Simulation summary

Crystal & Symmetry & System & Functional & Remark & Equilibrium activation energy for diffusion by the interstitial mechanism, relative to its most stable site (Ni-rich limit) [eV] & Equilibrium activation energy for diffusion by the interstitial mechanism, relative to its most stable site (Si-rich limit) [eV] \\
\hline
NiSi (nickel monosilicide) & Pnma, No. 62 & Os in solid solution, rich limits set by the pure elements or spontaneous vacancies, ignoring other compounds & DFT (r2SCAN) & not checked against measurements & 4.06 & 5.01 \\